DFT results

| crystal | space group | system | theory | remark | result |
|---|---|---|---|---|---|
| junction between GeSn (Sn fraction 0.09375) and Ge, (001) orientation, at the in-plane lattice constant of Ge | - | - | HSE06+SOC | - | conduction band offset E$_c$(Ge) − E$_c$(Ge$_{0.90625}$Sn$_{0.09375}$) 0.0599 eV; valence band offset E$_v$(Ge$_{0.90625}$Sn$_{0.09375}$) − E$_v$(Ge) 0.197 eV; calculated band gap of Ge$_{0.90625}$Sn$_{0.09375}$ 0.459 eV; calculated band gap of Ge 0.716 eV |
| CaO(100)/Lu$_2$SiO$_5$(20$\bar{1}$) heterostructure | - | - | r²SCAN+rVV10 with HSE06 band edges | - | valence band offset E$_v$(CaO) − E$_v$(Lu$_2$SiO$_5$) 0.854 eV; conduction band offset E$_c$(CaO) − E$_c$(Lu$_2$SiO$_5$) -0.351 eV |
| Sr0.5Pb0.5TiO3/SrTiO3 on SrTiO3(001) | - | - | a dielectric-dependent hybrid+SOC | this method failed a lab check: barrier for electrons | conduction band offset E$_c$(SrTiO$_3$) − E$_c$(Sr$_{0.5}$Pb$_{0.5}$TiO$_3$) 0.0679 eV |
| PdSe$_2$/MoS$_2$ bilayer | - | - | HSE06 with r²SCAN's spin-orbit shift | - | calculated band gap of MoS$_2$ 2.07 eV; calculated band gap of PdSe$_2$ 2.25 eV |
| Fm-3m CaF2(111) on I41/a CaWO4(112) | - | - | r²SCAN+rVV10 with HSE06 band edges | - | valence band offset E$_v$(CaF$_2$) − E$_v$(CaWO$_4$) -1.05 eV; conduction band offset E$_c$(CaF$_2$) − E$_c$(CaWO$_4$) 2.86 eV |
| Hf10NiSnSb4 | I422 | (101) surface, no spin | r2SCAN | - | surface formation energy 1.54 J/m² |
| Fe(110)/CaMgC$_2$O$_6$(10$\bar{1}$1) | - | - | r²SCAN+rVV10 | - | shortest nearest-neighbour distance across the interface 2.15 Å; interfacial dipole energy 2.44 eV |
| NiSi on Si(110) | - | - | r2SCAN | - | specific interface energy γ$_i$ 1.32 J/m² |